DFT results

r2SCAN predicts that an O atom (bonded to 1 In, 2 Ga and 1 Zn; 2.92 Å from the defect) at interstitial H (charge +1; as a hydroxyl; nearest metals Zn at 2.5 Å, Ga at 2.5 Å, Zn at 2.5 Å, Ga at 2.7 Å and Zn at 3.0 Å) in low-density amorphous InGaZnO4 (5.53 g/cm³) (remark: such values missed their lab check; a learned potential made the glass; the sign means little, as η is near 1) has a nuclear quadrupole coupling constant C_Q of ¹⁷O of 2.03 MHz and an EFG asymmetry parameter η of 0.98.